optPBE-vdW predicts that Pt5Ni [Amm2] has a total magnetic moment per atom of 0.36 Bohr magnetons per atom. PBEsol+U predicts that GdAgO2 [R-3m] has a total magnetic moment per atom of 1.75 Bohr magnetons per atom. DFT-PBEsol gives Ti3Rh [Fm-3m] (remark: not the ground state) a total magnetic moment per atom of 0.13 Bohr magnetons per atom. DFT (r2SCAN) gives WVS2Se2 [P-6m2] a total magnetic moment per atom of 0.17 Bohr magnetons per atom.